Calculated properties

Q: What does GGA-PBEsol give for NaY2FeO6 (R-3) (-1.5% uniaxial strain along [0001])?
A: The volume is 11.5 Å³/atom.

Task: estimate the GGA-PBE result for CuNi3 (Pm-3m) (at 8 GPa).
Answer: volume 10.7 Å³/atom

Task: estimate the GGA-PBEsol result for Al8Fe4Y (I4/mmm, No. 139) (-1.6% equibiaxial strain in (001)).
Answer: cell length a 8.478 Å, unit-cell parameter c 5.005 Å, ρ 4.876 g cm⁻³, mean NN distance 2.536 Å, shortest Al–X distance (X in the first shell) 2.474 Å and longest Al–X distance (X = first-shell neighbor) 3.159 Å
When unstrained Al8Fe4Y (CeMn4Al8 type (ordered ThMn12), I4/mmm) is measured, a = 8.72, c = 5.04 Å (X-ray diffraction).

Q: What does r²SCAN give for ReSTe (P63mc)?
A: The N(E) within ~0.2 eV of EF is 0.742 states/eV per atom.